Calculated properties

Q: What does DFT (r2SCAN) give for a tungsten–silicon defect pair (WHf–SiHf) in monoclinic HfO2 (charge state +2) (remark: such values missed their lab check)?
A: The initial-state chemical shift of the oxygen 1s binding energy for one atom 1.5 Å from the centre of the defect, referenced to the perfect lattice is 0.89 eV, the initial-state chemical shift of the oxygen 1s binding energy for one atom 1.6 Å from the centre of the defect, referenced to the perfect lattice is 0.37 eV, the initial-state chemical shift of the oxygen 1s binding energy for one atom 2.0 Å from the centre of the defect, referenced to the perfect lattice is 0.92 eV, the O 1s binding energy shift from the defect-free crystal in the initial-state approximation, for one atom 2.4 Å from the defect centre (lower value of 2 site types at this distance) is 0.65 eV, the O 1s BE shift vs. defect-free bulk in the initial-state approximation (single atom 2.4 Å from the defect centre, higher-valued of 2 environments at this distance) is 1.04 eV and the initial-state chemical shift of the oxygen 1s binding energy for one atom 2.7 Å from the centre of the defect, referenced to the perfect lattice is 0.85 eV.

Q: What does DFT (r2SCAN) give for an yttrium–aluminum defect pair (YZr–AlHf) in HfZrO4 (space group Pc, No. 7) (ferroelectric orthorhombic phase with alternating (001) planes of Hf and Zr, q = -2) (remark: such values missed their lab check)?
A: The initial-state chemical shift of the oxygen 1s binding energy for one atom 4.1 Å from the centre of the defect, referenced to the perfect lattice is -0.55 eV.

Task: estimate the DFT (r2SCAN) result for Ca on Ga's site next to Ge on Ga's site in beta-Ga2O3 (space group C2/m) (charge 0, on the Ga site with 6 O at 1.94 to 2.07 Å and the Ga site with 4 O at 1.84 to 1.87 Å) (remark: such values missed their lab check).
Answer: O 1s binding energy shift from the defect-free crystal in the initial-state approximation, for one atom 3.4 Å from the defect centre (lower value of 2 site types at this distance) -0.83 eV, O 1s BE shift vs. defect-free bulk in the initial-state approximation (single atom 3.4 Å from the defect centre, higher-valued of 2 environments at this distance) -0.55 eV, initial-state chemical shift of the oxygen 1s binding energy for one atom 3.8 Å from the centre of the defect, referenced to the perfect lattice -0.61 eV and initial-state chemical shift of the oxygen 1s binding energy for one atom 4.9 Å from the centre of the defect, referenced to the perfect lattice 0.09 eV

Q: What does DFT (r2SCAN) give for a vacancy–hafnium defect pair (VAl–HfAl) in rhombohedral perovskite LaAlO3 (charge state -2) (remark: such values missed their lab check)?
A: The initial-state chemical shift of the oxygen 1s binding energy for one atom 0.3 Å from the centre of the defect, referenced to the perfect lattice is -0.43 eV, the initial-state O 1s BE shift vs. the perfect crystal (avg. of 2 atoms, 2.6 Å from defect center) is 0.21 eV, the initial-state O 1s BE shift vs. the perfect crystal (avg. of 2 atoms, 2.7 Å from defect center) is -0.88 eV, the mean O 1s BE shift vs. defect-free bulk in the initial-state approximation (2 atoms 2.9 Å from the defect centre, lower-valued of 2 groups at this distance) is -0.94 eV, the initial-state O 1s core-level binding energy shift relative to the pristine crystal, averaged over 2 atoms at 2.9 Å from the defect center (higher value of 2 inequivalent site types at that distance) is 0.19 eV and the initial-state chemical shift of the oxygen 1s binding energy for one atom 3.9 Å from the centre of the defect, referenced to the perfect lattice is 0.18 eV.

Task: estimate the DFT (r2SCAN) result for an oxygen–molybdenum defect pair (O_i–Mo_In) in c-In2O3 (In site (6 × O, 2.13–2.23 Å), q = +3) (remark: such values missed their lab check).
Answer: initial-state chemical shift of the oxygen 1s binding energy for one atom 1.0 Å from the centre of the defect, referenced to the perfect lattice 3.71 eV, initial-state chemical shift of the oxygen 1s binding energy for one atom 1.5 Å from the centre of the defect, referenced to the perfect lattice 4.07 eV, initial-state chemical shift of the oxygen 1s binding energy for one atom 1.9 Å from the centre of the defect, referenced to the perfect lattice 2.35 eV, initial-state chemical shift of the oxygen 1s binding energy for one atom 2.0 Å from the centre of the defect, referenced to the perfect lattice 1.93 eV, initial-state chemical shift of the oxygen 1s binding energy for one atom 2.1 Å from the centre of the defect, referenced to the perfect lattice 1.57 eV and initial-state chemical shift of the oxygen 1s binding energy for one atom 2.6 Å from the centre of the defect, referenced to the perfect lattice 1.84 eV

Task: estimate the DFT (r2SCAN) result for a gallium–copper defect pair (GaZn–CuZn) in ZnO (charge state 0) (remark: such values missed their lab check).
Answer: initial-state chemical shift of the oxygen 1s binding energy for one atom 3.5 Å from the centre of the defect, referenced to the perfect lattice 0.57 eV

Q: What does DFT (r2SCAN) give for an antimony–arsenic defect pair (SbGe–AsGe) in rutile GeO2 (space group P42/mnm, No. 136) (charge state 0) (remark: such values missed their lab check)?
A: The initial-state O 1s BE shift vs. the perfect crystal (avg. of 2 atoms, 1.4 Å from defect center) is -0.37 eV, the mean O 1s BE shift vs. defect-free bulk in the initial-state approximation (2 atoms 2.5 Å from the defect centre, lower-valued of 2 groups at this distance) is -0.28 eV, the initial-state O 1s core-level binding energy shift relative to the pristine crystal, averaged over 2 atoms at 2.5 Å from the defect center (higher value of 2 inequivalent site types at that distance) is 0.33 eV, the initial-state O 1s BE shift vs. the perfect crystal (avg. of 2 atoms, 3.2 Å from defect center) is -0.07 eV, the initial-state O 1s BE shift vs. the perfect crystal (avg. of 2 atoms, 3.3 Å from defect center) is 0.35 eV and the initial-state O 1s BE shift vs. the perfect crystal (avg. of 2 atoms, 3.6 Å from defect center) is -0.01 eV.